DFT results

Calculations on the Nb_Al–V_Al complex in Al (in the lowest form on its migration path) with DFT (PBEsol) (remark: this method missed its lab check) yield an Ω_rel of -5.8 Å³.

Calculations on an O atom (bonded to 3 Zn at 1.89 to 1.93 Å) in a-In-Zn-O (cation ratio In:Zn = 1:5) (defect-free, quenched sample 1) with r2SCAN meta-GGA (remark: such values missed their lab check; a learned potential made the glass) yield a ¹⁷O quadrupole coupling C_Q (eQV_zz/h) of 2.97 MHz and a quadrupolar asymmetry parameter η_Q of 0.58.

With HSE06 hybrid DFT, we obtain for interstitial Ru in bixbyite In2O3 (space group Ia-3) (in the lowest form on its migration path) (remark: the supercell may bias an open shell's anisotropy; not checked against measurements) a lowest principal value of the defect elastic dipole, q = +2, Fermi energy at the valence-band maximum (expansion positive) of 9.1 eV, a middle eigenvalue of the elastic dipole tensor, charge state +2, E_F at the valence band maximum (positive for lattice expansion) of 9.1 eV and a P_1 in the +2 charge state for E_F = E_v (elastic dipole principal values ordered P_1 ≥ P_2 ≥ P_3, positive for dilatation of the crystal) of 10.6 eV.

With HSE06 on r²SCAN geometries, we obtain for an O atom (bonded to 1 In and 3 Zn; 2.91 Å from the defect) at interstitial H (charge -1; as H on metal; nearest metals Zn at 1.7 Å, Zn at 1.7 Å, Zn at 2.6 Å, Zn at 2.6 Å and Zn at 2.7 Å) in amorphous In-Zn oxide (In:Zn = 1:3) (remark: such values missed their lab check; a learned potential made the glass; usually not the lowest form at this charge) a ¹⁷O quadrupole coupling C_Q (eQV_zz/h) of -3.11 MHz.